crystal	space group	method	remark	result
rhombohedral ZnPdCe2O6	R-3, no. 148	r²SCAN	doubtful: the cell is unstable against strain in DFT	elastic stiffness coefficient c44 28.53 GPa; Voigt-Reuss-Hill Poisson ratio ν_VRH 0.311; polycrystalline longitudinal sound velocity 3.591 km s⁻¹; isotropic aggregate VS 1.879 km s⁻¹; Debye temperature derived from elastic moduli 269.0 K
cubic GaLaMgCa	F-43m, no. 216	PBEsol	-	elastic stiffness coefficient c44 37.98 GPa; ħω_p (directional average) 2.801 eV; (ρλ)_avg over directions 30.71 10⁻¹⁶ Ω m²; Voigt-Reuss-Hill Poisson ratio ν_VRH 0.233; polycrystalline longitudinal sound velocity 4.223 km s⁻¹; isotropic aggregate VS 2.490 km s⁻¹
tetragonal Ga2IrRuLa	I-4m2, no. 119	PET-OMat-S (machine-learned potential)	-	elastic stiffness coefficient c44 34.72 GPa; Voigt-Reuss-Hill Poisson ratio ν_VRH 0.332; polycrystalline longitudinal sound velocity 4.165 km s⁻¹; isotropic aggregate VS 2.090 km s⁻¹; Debye temperature derived from elastic moduli 260.5 K
In3Al2P4Bi	R3m	PET-MAD-S 1.6 (machine-learned potential)	-	elastic stiffness coefficient c44 26.79 GPa; Voigt-Reuss-Hill Poisson ratio ν_VRH 0.298; polycrystalline longitudinal sound velocity 4.624 km s⁻¹; isotropic aggregate VS 2.479 km s⁻¹; Debye temperature derived from elastic moduli 278.9 K